C10H12ClN3O3S (Cc) by r²SCAN+SOC => valence-band spin-splitting energy 0.00 meV, conduction band spin-splitting energy 0.00 meV
Ag2SnSe3 (Fdd2) by r²SCAN+SOC => valence-band spin-splitting energy 10 meV, valence-band spin-splitting constant 0.16 eV Å, conduction band spin-splitting energy 0.00 meV, spin-splitting strength α in the conduction band 0.14 eV Å
BaSrSn (No. 62) by r²SCAN+SOC => valence-band spin-splitting energy 0.00 meV, valence-band spin-splitting constant 0.00 eV Å, conduction band spin-splitting energy 0.00 meV, spin-splitting strength α in the conduction band 0.00 eV Å
Sr₆P₂NCl₃ (No. 12) by r²SCAN+SOC => valence-band spin-splitting energy 0.00 meV, valence-band spin-splitting constant 0.00 eV Å, conduction band spin-splitting energy 0.00 meV, spin-splitting strength α in the conduction band 0.00 eV Å
CsIBr₄ (No. 15) by r²SCAN+SOC => valence-band spin-splitting energy 0.00 meV, valence-band spin-splitting constant 0.00 eV Å, conduction band spin-splitting energy 0.00 meV, spin-splitting strength α in the conduction band 0.00 eV Å
C₁₁H₁₈Cl₃N₂NbO₂ (No. 2) by r²SCAN+SOC => valence-band spin-splitting energy 0.00 meV, valence-band spin-splitting constant 0.00 eV Å, conduction band spin-splitting energy 0.00 meV, spin-splitting strength α in the conduction band 0.00 eV Å
Sr₆Si₂NH (No. 14) by r²SCAN+SOC => valence-band spin-splitting energy 0.00 meV, valence-band spin-splitting constant 0.00 eV Å, conduction band spin-splitting energy 0.00 meV, spin-splitting strength α in the conduction band 0.00 eV Å
KTlB₂Cl₈ (No. 148) by r²SCAN+SOC => valence-band spin-splitting energy 0.00 meV, valence-band spin-splitting constant 0.00 eV Å, conduction band spin-splitting energy 0.00 meV, spin-splitting strength α in the conduction band 0.00 eV Å
C₁₄H₁₀N₂O₄S (No. 2) by r²SCAN+SOC => valence-band spin-splitting energy 0.00 meV, valence-band spin-splitting constant 0.00 eV Å, conduction band spin-splitting energy 0.00 meV, spin-splitting strength α in the conduction band 0.00 eV Å
Sr₄Bi₂O₉ (No. 14) by r²SCAN+SOC => valence-band spin-splitting energy 0.00 meV, valence-band spin-splitting constant 0.00 eV Å, conduction band spin-splitting energy 0.00 meV, spin-splitting strength α in the conduction band 0.00 eV Å
ZnInAlO₄ (No. 63) by r²SCAN+SOC => valence-band spin-splitting energy 0.00 meV, valence-band spin-splitting constant 0.00 eV Å, conduction band spin-splitting energy 0.00 meV, spin-splitting strength α in the conduction band 0.00 eV Å
Ag₂CuTaS₄ (No. 31) by r²SCAN+SOC => valence-band spin-splitting energy 14 meV, valence-band spin-splitting constant 0.21 eV Å, conduction band spin-splitting energy 0.00 meV